We ran r²SCAN+rVV10 on hexamethyldisilazane adsorbed on methylated amorphous SiO2 (a model of SiOCH), with 2.8 Si-CH3 and 1.4 OH per nm² (1.45 nm² cell) (remark: one patch of a glass that a learned potential made; the slab may have a lower form) and found that its shortest distance from the molecule's N to the surface's H is 1.75 Å and its net Bader charge of the adsorbed molecule is 0.07 e.
When (dimethylamino)trimethylsilane adsorbed on Si0.5Ge0.5(100), with OH on each dimer's Si and H on its Ge, on alternate sides of the row (1.22 nm² cell) is calculated with r²SCAN+rVV10 (remark: one random arrangement of the alloy), the shortest distance from the molecule's N to the surface's H is 1.64 Å.
We ran r²SCAN+rVV10 on tetrakis(dimethylamido)hafnium adsorbed on a full inhibitor layer of aniline (bound by aniline + OH* → C6H6N* + H2O; 2.3 per nm²), less one molecule per cell, on hydroxylated m-ZrO2(-111) with 4.5 bridging OH/nm² (1.33 nm² cell) and found that its shortest distance from the molecule's N to the surface's H is 2.11 Å, its height of the precursor's Hf above the undisturbed layer's top heavy atom is 0.5 Å and its net Bader charge of the adsorbed molecule is 0.05 e.